Calculated properties

a Si dangling bond (backed by two Ge and one Si) near the interface of HfO2/SiO2 on Si0.75Ge0.25(001) strained to Si, 0.6 Å into the Si0.75Ge0.25 from interface 4, the lower (001) face of Si0.75Ge0.25 against SiO2, total charge +1, reaction: Si-H → bare Si + H in a nearby bond
functional: r²SCAN + transition-state theory with a kT/h prefactor
remark: one path at one site in one model; the same calculation in HSE06 missed its lab check
log10 of the ZPE-corrected reverse rate constant in s⁻¹ at 125 °C: 4.7
log10 of the ZPE-corrected reverse rate constant in s⁻¹ at 400 °C: 8.3

an O vacancy near the interface of amorphous HfO2 on amorphous In2O3, 6.5 Å into the amorphous In2O3 from interface 1, total charge 0, reaction: the O vacancy + H2 → 2 H on its cations
functional: HISS + transition-state theory with a kT/h prefactor
remark: one path at one site in one model; an end point may not be fully relaxed; more than one step, with one saddle converged; the path dips below its end; not checked against measurements
log10 of the ZPE-corrected reverse rate constant in s⁻¹ at 125 °C: 2.1
log10 of the ZPE-corrected reverse rate constant in s⁻¹ at 400 °C: 6.8

a Si dangling bond (backed by two Si and one O) near the interface of HfO2 on Si(001), 0.6 Å into the Si from interface 2, the lower (001) face of Si against HfO2, total charge 0, reaction: Si• + NH3 → Si-NH2 + H
functional: HSE06 + transition-state theory with a kT/h prefactor
remark: one path at one site in one model; the bonds that change differ from those named; the released atom ends up bonded, not free; not checked against measurements
log10 of the ZPE-corrected reverse rate constant in s⁻¹ at 125 °C: 6.9
log10 of the ZPE-corrected reverse rate constant in s⁻¹ at 400 °C: 9.6

N dangling bond with three Ga back bonds close to the interface of Al2O3 on (0001) GaN, 1.0 Å into the GaN from interface 2, the N face, (000-1), of GaN against Al2O3, total charge +1, reaction: among the atoms of N-H + H on an anion, a step that breaks N-H, O-H, Al-O, Al-O and Al-O and forms N-H, O-Al and O-H
functional: HISS + transition-state theory with a kT/h prefactor
remark: one path at one site in one model; a more direct path may be much lower; more than one step, with one saddle converged; not checked against measurements
log10 of the ZPE-corrected reverse rate constant in s⁻¹ at 125 °C: -7.5
log10 of the ZPE-corrected reverse rate constant in s⁻¹ at 400 °C: 1.1

an O vacancy near the interface of amorphous Al2O3 on amorphous InGaZnO4, 2.4 Å into the amorphous InGaZnO4 from interface 1, total charge 0, reaction: the O vacancy + H2 → 2 H on its cations
functional: HSE06 + transition-state theory with a kT/h prefactor
remark: one path at one site in one model; not checked against measurements
log10 of the ZPE-corrected reverse rate constant in s⁻¹ at 125 °C: -6.3
log10 of the ZPE-corrected reverse rate constant in s⁻¹ at 400 °C: 1.8

missing O atom near the interface of amorphous Al2O3 with amorphous InGa3Zn2O8, 0.3 Å into the amorphous InGa3Zn2O8 from interface 1, total charge 0, reaction: the O vacancy + H2 → 2 H on its cations
functional: RPBE + transition-state theory with a kT/h prefactor
remark: one path at one site in one model; the products have a lower arrangement; not checked against measurements
log10 of the ZPE-corrected reverse rate constant in s⁻¹ at 125 °C: 6.9
log10 of the ZPE-corrected reverse rate constant in s⁻¹ at 400 °C: 9.6

SiO2/Si(001), Si dangling bond (backed by three Si, a model of the Pb1 centre) near the interface, 0.6 Å into the Si from interface 2, total charge 0, reaction: Si-H + NH3 → Si-NH2 + H2
functional: r²SCAN + transition-state theory with a kT/h prefactor
remark: one path at one site in one model; an end point may not be fully relaxed; more than one step, with one saddle converged; not checked against measurements
log10 of the ZPE-corrected reverse rate constant in s⁻¹ at 125 °C: -6.6
log10 of the ZPE-corrected reverse rate constant in s⁻¹ at 400 °C: 1.6

a regular Ge-Ge bond near the interface of nitrided GeO2 on Ge(001), 1.1 Å into the Ge from interface 2, total charge +1, reaction: Ge-H-Ge → Ge-Ge + H on a nearby anion
functional: r²SCAN + transition-state theory with a kT/h prefactor
remark: one path at one site in one model; the products have a lower arrangement; not checked against measurements
log10 of the ZPE-corrected reverse rate constant in s⁻¹ at 125 °C: -14.3
log10 of the ZPE-corrected reverse rate constant in s⁻¹ at 400 °C: -3.0

near-interface oxygen vacancy in a-SiO2/a-InGaZnO4, structural model 2, 1.3 Å into the amorphous InGaZnO4 from interface 2, total charge 0, reaction: the O vacancy + H2 → 2 H on its cations
functional: HSE06 + transition-state theory with a kT/h prefactor
remark: one path at one site in one model; an end point may not be fully relaxed; more than one step, with one saddle converged; not checked against measurements
log10 of the ZPE-corrected reverse rate constant in s⁻¹ at 125 °C: -4.2
log10 of the ZPE-corrected reverse rate constant in s⁻¹ at 400 °C: 3.0

regular O atom near the a-HfO2/a-In3GaZn2O8 interface, 0.5 Å into the amorphous In3GaZn2O8 from interface 1, total charge +1, reaction: O-H → H on another O, sought towards the channel's middle
functional: r²SCAN + transition-state theory with a kT/h prefactor
remark: one path at one site in one model; not checked against measurements
log10 of the ZPE-corrected reverse rate constant in s⁻¹ at 125 °C: 7.0
log10 of the ZPE-corrected reverse rate constant in s⁻¹ at 400 °C: 9.7

regular O atom near the interface of HfO2/SiO2 on Si(001), 1.3 Å into the amorphous SiO2 from interface 1, the upper (001) face of Si against SiO2, total charge +1, reaction: H in a bond of the channel → H on the interface's O
functional: HSE06 + transition-state theory with a kT/h prefactor
remark: one path at one site in one model; not checked against measurements
log10 of the ZPE-corrected reverse rate constant in s⁻¹ at 125 °C: -3.3
log10 of the ZPE-corrected reverse rate constant in s⁻¹ at 400 °C: 3.5

interfacial Ge dangling bond (Si₂Ge back-bonds) at SiO2 on unstrained Si0.75Ge0.25(001), 1.4 Å into the Si0.75Ge0.25 from interface 1, total charge 0, reaction: Ge• + H2 → Ge-H + H
functional: LC-ωPBE + transition-state theory with a kT/h prefactor
remark: one path at one site in one model; the released atom ends up bonded, not free; an end point may not be fully relaxed; the same calculation in HSE06 missed its lab check
log10 of the ZPE-corrected reverse rate constant in s⁻¹ at 125 °C: 4.0
log10 of the ZPE-corrected reverse rate constant in s⁻¹ at 400 °C: 7.9

an N dangling bond (backed by two Si and one Ga) near the interface of Si3N4 on the polar faces of Al0.25Ga0.75N, 1.5 Å into the amorphous Si3N4 from interface 1, the metal face, (0001), of Al0.25Ga0.75N against Si3N4, total charge 0, reaction: N• + H2 → N-H + H
functional: HISS + transition-state theory with a kT/h prefactor
remark: one path at one site in one model; the bonds that change differ from those named; the released atom ends up bonded, not free; more than one step, with one saddle converged; not checked against measurements
log10 of the ZPE-corrected reverse rate constant in s⁻¹ at 125 °C: -19.8
log10 of the ZPE-corrected reverse rate constant in s⁻¹ at 400 °C: -6.2

threefold-coordinated Si atom with one dangling bond and three C neighbours, near the interface between SiO2 and the polar (0001) and (000-1) faces of 4H-SiC (model no. 3), 0.6 Å into the 4H-SiC from interface 1, the Si face, (0001), of 4H-SiC against SiO2, total charge 0, reaction: Si• + H2 → Si-H + H
functional: HISS + transition-state theory with a kT/h prefactor
remark: one path at one site in one model; the released atom ends up bonded, not free; the same calculation in HSE06 missed its lab check
log10 of the ZPE-corrected reverse rate constant in s⁻¹ at 125 °C: -18.0
log10 of the ZPE-corrected reverse rate constant in s⁻¹ at 400 °C: -5.1

a Ga dangling bond (backed by two As and one O) near the interface of Al2O3 on cation-terminated In0.5Ga0.5As(001), 0.5 Å into the In0.5Ga0.5As from interface 2, the lower cation-terminated (001) face of In0.5Ga0.5As against Al2O3, total charge 0, reaction: Ga• + HCl → Ga-Cl + H
functional: HISS + transition-state theory with a kT/h prefactor
remark: one path at one site in one model; the dangling bond's spin starts on another atom; the released atom ends up bonded, not free; the products have a lower arrangement; not checked against measurements
log10 of the ZPE-corrected reverse rate constant in s⁻¹ at 125 °C: -3.3
log10 of the ZPE-corrected reverse rate constant in s⁻¹ at 400 °C: 3.6